Simulation summary

revPBE gives perovskite potassium copper trifluoride (space group I4/mcm) a calculated minimum direct band gap of 0.74 eV.